Computed values

Formula  Symmetry  Functional  Remark  Formation energy per atom [eV/atom]
V5RhIn2  P-4m2  MACE-MPA-0 (machine-learned potential)  -  0.0
TiWPt2Si4  P2/m, monoclinic  LAK  doubtful: it includes the strain energy of another functional's geometry  -0.3
C18H8S4  P2_1/c, monoclinic  rVV10  -  0.0
FePt2Ni8  C2/m  r²SCAN  -  -0.1